Computed values

DFT-r2SCAN run on Na2NbS6Ta in R3, no. 146 finished: hole mass (harmonic mean over directions) = 0.977 m_e
DFT-r2SCAN run on Ba2O6SnTi in P4/mmm, no. 123, (100) biaxial strain, ε_∥ = -2.4%, ε_⊥ = 0 (remark: doubtful) finished: hole mass (harmonic mean over directions) = 1.231 m_e
DFT-PBEsol run on AlGa5N6 in Cm, no. 8 finished: hole mass (harmonic mean over directions) = 0.414 m_e
DFT-r2SCAN run on C2CdMgS6 in R-3, no. 148, biaxial ε_∥ = +1%, (0001) plane finished: hole mass (harmonic mean over directions) = 1.137 m_e, energy relative to the unstrained cell = 1.307 meV/atom, mean in-plane stress, positive in tension = 1.127 GPa
mBJ run on cubic perovskite potassium nickel trifluoride in Pm-3m, no. 221, uniaxially strained by -2.4% along [110] (remark: doubtful) finished: hole mass (harmonic mean over directions) = 8.422 m_e
DFT-PBEsol run on AlAs2Ga in P3m1, no. 156, biaxial ε_∥ = +2.4%, (0001) plane finished: hole mass (harmonic mean over directions) = 0.132 m_e
DFT (LDA) run on AsN3Sc4 in Cm, no. 8 (remark: doubtful) finished: hole mass (harmonic mean over directions) = 0.891 m_e
revPBE run on LaLuO7Si2 in C2, no. 5 (remark: doubtful) finished: hole mass (harmonic mean over directions) = 1.983 m_e
DFT-PBEsol run on GeSi11 in Pmm2, no. 25, +3% strain along [010], no Poisson relaxation (remark: doubtful: the gap is so narrow that the bands may be inverted) finished: hole mass (harmonic mean over directions) = 0.212 m_e
DFT-PBE run on AlIn2N5Sc2 in C2/m, no. 12, uniaxially strained by +0.75% along [010] (remark: doubtful) finished: hole mass (harmonic mean over directions) = 0.744 m_e
DFT-r2SCAN run on cubic rubidium lead bromide finished: hole mass (harmonic mean over directions) = 0.174 m_e
DFT-PBE run on ZrPtGe in F-43m finished: hole mass (harmonic mean over directions) = 0.375 m_e, shear modulus (Hill average) = 59.62 GPa, Young's modulus (Hill average) = 157.3 GPa, elastic constant C11 = 203.5 GPa, elastic constant C12 = 115.4 GPa